Simulation summary

Q: What does SevenNet-l3i5+D3(BJ) (machine-learned potential) give for monoclinic Mo₅S₇SeTe₂ [No. 8] (remark: without LO-TO splitting)?
A: The ω_max(Γ) is 428 cm^-1.

Q: What does r2SCAN meta-GGA give for a neutral Pd vacancy (site 4 of 4) in Ti2NbPd9 [P4/mmm] (48-atom cell)?
A: The average nearest-neighbor outward relaxation at the defect site is -0.048 Å and the maximum host-atom displacement is 0.082 Å.

Task: estimate the HSE06 hybrid DFT result for the (110) surface plane of tetragonal Sr₄Mg₃Al [No. 123] (8.6 Å thin film) (remark: doubtful).
Answer: electronic density of states near the Fermi level (within about 0.2 eV) 0.851 states/eV per atom

Q: What does optB86b-vdW give for a neutral Al antisite on the Nb site in cubic MgNbRuAl [No. 216] (32 atoms per supercell) (remark: doubtful)?
A: The total spin moment per cell is 0.005 μ_B.

Q: What does r2SCAN meta-GGA give for Ba3Pd3GaSi2Ge6 [Fmm2]?
A: The formation energy is -0.57 eV/atom.

Task: estimate the HSE06 hybrid DFT result for triclinic Mg₅PbGe₆O₁₈ [No. 1] (short dopant–dopant distance).
Answer: shortest Pb···Pb pair distance d_min 3.257 Å

Task: estimate the DFT (PBEsol) result for a neutral N vacancy (site 3 of 7) in InGa4Al2N7 [Cm] (42-atom cell, from the pure elements) (remark: doubtful: it relaxed to a cell whose proportions differ from the given one's by over 8%).
Answer: E_form 3.17 eV

Q: What does rev-vdW-DF2 give for Ti incorporated on the Si sublattice in cubic NiSi₂ (nickel disilicide) [No. 225] (sublattice concentration 1/16)?
A: The electronic density of states near the Fermi level (within about 0.4 eV) is 0.315 states/eV per atom.